Calculated properties

crystal & symmetry & functional & mean C Bader volume [Å3] & mean H Bader volume [Å3] & mean O Bader volume [Å3] & mean N Bader volume [Å3] \\
\hline
C24H28N2O6 & P-1, #2 & r2SCAN+rVV10 & 9.8 & 5.7 & 15.3 & 15.1 \\
C10H11N3O & Cc, #9 & r2SCAN+rVV10 & 10.3 & 5.9 & 17.2 & 13.6 \\